Calculations on Ge_Ga in beta-AgGaO2 (1 out of 8) with HSE06 (remark: doubtful: it includes the strain energy of another functional's geometry) yield a substitution energy of 0.88 eV. Calculations on the (010) monoclinic Y6Bi5Te surface (No. 12) (13.2 Å thick) with SevenNet-0 (machine-learned potential) yield a γ_surf of 0.74 J m-2. Calculations on Te_I (site 2 of 3) in triclinic La6Ge3I5 (No. 2) (1 out of 10) with r2SCAN yield an electronic DOS in a window of about ±0.4 eV centered on the Fermi energy of 0.196 states/eV per atom. Calculations on As substituting for Sc (8-fold site) in Sc5Si3 (P63/mcm) (1 in 20) with r2SCAN+SOC yield a substitution energy of 2.07 eV.